DFT results

According to DFT (PBEsol), the (100) surface of FeRh2Ge in I4/mmm (7.9 Å film) has a γ_surf of 2.10 J/m^2. At the DFT-LDA level, neutral Vac_Zr in Zr2VCo3 in R-3m, no. 166 (supercell size: 24 atoms) shows a near-Fermi-level density of states (DOS, window half-width ≈ 0.4 eV) of 0.969 states/eV per atom.